When the (001) surface of Ta2WCu in P4/nmm is calculated with r2SCAN meta-GGA (remark: on (001), next to Cu and Ta), the barrier to splitting gaseous H2O in r2SCAN is 0.18 eV, the barrier to splitting adsorbed H2O in r2SCAN is 0.65 eV, the transition-state energy for splitting H2O in r2SCAN is 0.18 eV and the energy of H2O's fragments side by side in r2SCAN is -1.87 eV. We ran r2SCAN meta-GGA on a (0001)-oriented surface of hexagonal Hf₆Sn₃C₄ in P-6m2 (remark: on (0001), next to Sn) and found that its barrier to splitting gaseous H2O in r2SCAN is 0.62 eV, its barrier to splitting adsorbed H2O in r2SCAN is 0.70 eV, its transition-state energy for splitting H2O in r2SCAN is 0.62 eV and its energy of H2O's fragments side by side in r2SCAN is -0.03 eV.